First-principles data

* LuIrGa(210) surface (Pnma, no. 62): RPBE RPBE activation energy for CO dissociation from the gas phase 0.75 eV, RPBE energy barrier for CO dissociation from the molecularly adsorbed state 2.32 eV, DFT-RPBE transition state energy for dissociative chemisorption of CO 0.75 eV, adsorption energy of intact CO (RPBE) -1.57 eV, E_ads(dissociated CO, adjacent fragments, RPBE) -0.06 eV